Computed values

zincblende InP, complex formed by a vacant indium site and a substitutional silicon impurity at the indium site (Va$_{In}$–Si$_{In}$), spin-1/2 center with charge -1 and roughly C1 symmetry
functional: r²SCAN on HSE06 geometries
total spin population on the In atoms: 0.04 electrons
total spin population on the P atoms: 0.96 electrons
total spin population on the Si atoms: 0.00 electrons

diamond cubic Si [Fd-3m], In on Si's site next to Te on Si's site, charge 0, spin 1/2, about C3v symmetry
functional: DD-PBE0 on HSE06 geometries
remark: the cell is far too small for this state
total spin population on the In atoms: 0.01 electrons
total spin population on the Si atoms: 0.96 electrons
total spin population on the Te atoms: 0.03 electrons